Computed values

When IrOsSbTeS2 in P2_1 (no spin) is calculated with r²SCAN+rVV10, the calculated density is 10.44 g cm⁻³ and the E_coh per atom is 4.97 eV/atom.

We ran DFT (r2SCAN) on CaFe2O4-type NaCrTiO4 and found that its calculated density is 4.37 g cm⁻³ and its E_coh per atom is 5.70 eV/atom.